At the r2SCAN+rVV10 level, AmTl3Se3 (space group P21/m) shows a calculated band gap of the insulating spin channel of 1.35 eV.

According to r²SCAN, Au3Mg9Y (space group C2/m) has a calculated band gap with SOC of 0.00 eV.

According to r²SCAN, Ti3VRh2 (space group Cmmm) has an elastic constant C11 of 281 GPa, an elastic constant C12 of 151 GPa, an elastic constant C13 of 130 GPa, an elastic constant C22 of 286 GPa, an elastic constant C23 of 127 GPa and an elastic constant C33 of 250 GPa.

According to r²SCAN, CsLiSO3·2H2O (space group Cm) has an E_hull of 45 meV per atom, a cohesive energy E_c of 3.87 eV/atom and a ρ of 2.79 g/cm^3.